Calculated properties

formula & system & functional & remark & result \\
\hline
CCHCH2CCCH2CH2CHO* → CCHCH2CCCH2CH2CO* + H* on Ir(211) & - & optB88-vdW//rev-vdW-DF2 & not checked against measurements & reaction energy at infinite separation of the adsorbed species -0.47 eV \\
a-MoO3 with 4.1 OH/nm² (Mo native oxide model) & reaction O-H* + Ru(tmm)(CO)3 → O-Ru(CO)3(tmm·H)* (Ru(tmm)(CO)3 = tricarbonyl(trimethylenemethane)ruthenium) at a full inhibitor layer of 3-hexyne (bound by hexyne + H* → C6H11*; 2.7 per nm²), less one molecule per cell,, lateral cell area: 1.46 nm² & rev-vdW-DF2//r2SCAN+rVV10 & not checked against measurements; a surface atom is drawn up, over an unknown barrier; one patch of a glass that a learned potential made & ΔE_rxn (separated reactants → adsorbed products) -0.28 eV \\
clean tungsten (110) surface & reaction Mo(CO)6 → Mo(CO)5* + CO* at a full inhibitor layer of iodoethane (bound by EtI → C2H4* + I* + ½ H2; 2.7 per nm²), lateral cell area: 1.48 nm² & rev-vdW-DF2//r2SCAN+rVV10 & not checked against measurements; the inhibitors move aside, over an unknown barrier & ΔE_rxn (separated reactants → adsorbed products) -0.95 eV \\
decomposition of adsorbed Al(CH3)F to adsorbed AlF and adsorbed CH3 on the Mo(321) surface & - & r2SCAN+rVV10//rev-vdW-DF2 & this method puts whole depositions too far uphill & reaction energy at infinite separation of the adsorbed species -0.62 eV \\
bare Ru(0001) & reaction Ru(tmm)(CO)3 → Ru(tmm)(CO)3* (between the inhibitors; Ru(tmm)(CO)3 = tricarbonyl(trimethylenemethane)ruthenium) at a full inhibitor layer of butylamine (bound by BuNH2 → C4H10N* + ½ H2; 2.5 per nm²), 1.57 nm² cell & optB88-vdW//r2SCAN+rVV10 & not checked against measurements; the inhibitors move aside, over an unknown barrier & ΔE_rxn (separated reactants → adsorbed products) -2.25 eV \\
Rh(CH2CHCH2)(CO)2* + O* → Rh(CH2CHCH)(CO)2* + OH* step on the (111) surface of Rh & - & RPBE//rev-vdW-DF2 & this method puts whole depositions too far uphill & reaction energy at infinite separation of the adsorbed species 0.56 eV \\
a-HfO2 slab with 6.7 surface OH per nm² & reaction [C4H9S]* + Ru(EtCp)2 → EtCp* + [C4H9S]Ru(EtCp) (Ru(EtCp)2 = bis(ethylcyclopentadienyl)ruthenium) at a full inhibitor layer of butanethiol (bound by BuSH + OH* → C4H9S* + H2O; 3.3 per nm²), less one molecule per cell,, lateral cell area: 1.19 nm² & HSE06-D3(BJ)//r2SCAN+rVV10 & not checked against measurements; one patch of a glass that a learned potential made; the separated products may be too high & ΔEr for non-interacting reactants going to non-interacting products 3.12 eV \\
α-AlF3(01-12) at its sixfold site & ligand transfer F* + Hacac → acac* + HF, which hands acac to a top Al atom (originally bonded to 6 F), 1.92 nm² cell & ωB97M-V//r2SCAN+rVV10 & not checked against measurements; the product has a lower form & energy change of reaction, separated reactants to products after desorption -0.77 eV; product desorption energy 1.51 eV \\
methylated amorphous SiO2 as a model for SiOCH, with 2.8 Si–CH3 nm⁻² and 1.4 OH nm⁻² & reaction [C4H11NSi]H* + RuO4 → [C4H11NSi]ORuO2(OH)* at a full inhibitor layer of bis(dimethylamino)dimethylsilane (bound by SiMe2(NMe2)2 + H* → SiC4H12N* + C2H7N; 0.7 per nm²), lateral cell area: 1.45 nm² & HSE06-D3(BJ)//r2SCAN+rVV10 & not checked against measurements; one patch of a glass that a learned potential made; the slab may have a lower form & ΔE_rxn (separated reactants → adsorbed products) -2.29 eV \\
clean TiN(100) surface & reaction SiMe(NMe2)3 → C7H20N3Si* + H* (by C-H scission, on the surface's metal atoms; SiMe(NMe2)3 = tris(dimethylamino)(methyl)silane), lateral cell area: 1.16 nm² & RPBE//r2SCAN+rVV10 & not checked against measurements & ΔE_rxn (separated reactants → adsorbed products) 2.05 eV \\
silicon-rich amorphous SiN:H network in which H makes up 13% of the atoms (Si52N56H16 cell) & reaction Si-N + NH3 → Si-NH2 + H-N of one molecule with one Si-N bond, at one 1.83 Å bond picked for a low product, with the attacked Si bonded to 3 N and 1 Si, and the leaving N to 3 Si at angles of 114° and 125° to the bond & PBE0-D3(BJ) on r2SCAN+rVV10 geometries & the same calculation in r2SCAN+rVV10 missed its lab check on reaction energies; the glass is a bond-switching model & overall reaction energy from the free gas molecule and guest-free glass to the product (negative if downhill) -1.00 eV \\
the reaction cyclo[C(O)CH2CHCHCHCHCHCH]* → cyclo[C(O)CHCHCHCHCHCHCH]* + H* on Cu(111) & - & RPBE//rev-vdW-DF2 & not checked against measurements & reaction energy at infinite separation of the adsorbed species 0.28 eV \\
the reaction CoH(tmeda)Cl* + H* → Co(tmeda)Cl* + H2* on Al/Co-terminated CoAl(110) & tmeda: tetramethylethylenediamine & RPBE//rev-vdW-DF2 & this method puts whole depositions too far uphill; the program warned about an electronic state & reaction energy at infinite separation of the adsorbed species 1.22 eV \\
SiBrCl3* → SiCl3* + Br* on the Si/Ti-terminated C54-TiSi2(131) surface (lattice parameters a < b < c) & - & optB88-vdW//rev-vdW-DF2 & not checked against measurements & reaction energy at infinite separation of the adsorbed species -2.49 eV \\
reaction Mo(N(CH3)2)2* + H* → Mo(N(CH3)2)* + HN(CH3)2* on Si-terminated Mo3Si(110) & - & RPBE//rev-vdW-DF2 & this method puts whole depositions too far uphill & reaction energy at infinite separation of the adsorbed species -0.14 eV \\
breakdown of the acetylacetonate complex Al(N(CH3)2)2(acac) into Al(N(CH3)2)(acac) and N(CH3)2 (all adsorbed) on the aluminum/scandium-terminated (111) face of Al3Sc & acac: acetylacetonate & rev-vdW-DF2 & this method puts whole depositions too far uphill & reaction energy at infinite separation of the adsorbed species -0.08 eV \\
amorphous TiO2 with 4.1 OH per nm² & reaction BuPO3H2* → BuPO3H2 at a full inhibitor layer of butylphosphonic acid (bound by BuPO3H2 + OH* → PC4H10O3* + H2O; 3.4 per nm²), 1.46 nm² cell & r2SCAN+rVV10 & this method missed its lab check on layers' densities and losses; one patch of a glass that a learned potential made & heat of reaction at the DFT energy level (ΔE), to adsorbed products 1.30 eV; reaction energy ΔE, products fully separated 2.79 eV; desorption energy of the gaseous by-product 1.49 eV \\
reaction ZrI2* → ZrI* + I* on Si-terminated ZrSi2(021) (axes c < a < b) & - & r2SCAN+rVV10//rev-vdW-DF2 & this method puts whole depositions too far uphill & reaction energy at infinite separation of the adsorbed species -0.02 eV \\
amorphous InGaZnO4 & reaction Zn-O + H2O → Zn-OH + H-O of one molecule with one Zn-O bond, lowest found in a search over such bonds & r2SCAN on r2SCAN+rVV10 geometries & the same calculation in r2SCAN+rVV10 missed its lab check on reaction energies; a learned potential made the glass; the search is unsure in glasses with a metal; includes a lasting rearrangement of the glass & overall reaction energy from the free gas molecule and guest-free glass to the product (negative if downhill) -0.38 eV \\
CH3I* → CH3* + I* on the Si-terminated NbSi2(10-12) surface & - & optB88-vdW//rev-vdW-DF2 & not checked against measurements & reaction energy at infinite separation of the adsorbed species -1.71 eV \\
hydrogenated amorphous silicon nitride (SiN:H) with 20% H (modelled as Si44N62H26) & reaction Si-H + H2O → Si-OH + H2 of one molecule with one Si-H bond, at one 1.47 Å bond picked as typical, with the attacked Si bonded to 1 H and 3 N, and the leaving H to 1 Si & PBE0-D3(BJ) on r2SCAN+rVV10 geometries & the same calculation in r2SCAN+rVV10 missed its lab check on reaction energies; the glass is a bond-switching model & reaction energy E_rxn (w.r.t. the isolated molecule and bare glass, by-product outgassed, negative if downhill) -0.97 eV \\
hydroxylated monoclinic ZrO2(-111), with 4.5 bridging OH per nm² & reaction O-H* + HfCp(NMe2)3 → O-Hf(C5H5)(NMe2)2* + HNMe2 (HfCp(NMe2)3 = (cyclopentadienyl)tris(dimethylamido)hafnium), 1.33 nm² cell & HSE06-D3(BJ)//r2SCAN+rVV10 & not checked against measurements & ΔE_rxn (separated reactants → adsorbed products) -4.55 eV; ΔEr for non-interacting reactants going to non-interacting products -3.13 eV; desorption energy of the gaseous by-product 1.42 eV \\